First-principles data

Crystal, Symmetry, Functional, net magnetic moment μ [Bohr magnetons per atom]
scandium iron aluminum silicide (Sc4Fe2AlSi3), Cm, DFT (r2SCAN), 0.00
AgBiSiTe4, I-4, r2SCAN+rVV10, 0.00
Ga2ZrI6, P-31m, rev-vdW-DF2, 0.00
sodium indium selenide (Na5InSe4), I222, r2SCAN+rVV10, 0.00
SrMnSbF, P4/nmm, DFT (r2SCAN), 0.00
copper manganese fluoride (Cu2MnF6), P-3m1, DFT-PBE, 0.33
lead magnesium fluoride (PbMgF6), R-3, r2SCAN+rVV10, 0.00
protactinium zinc arsenide (Pa2ZnAs4), I-42d, DFT (r2SCAN), 0.00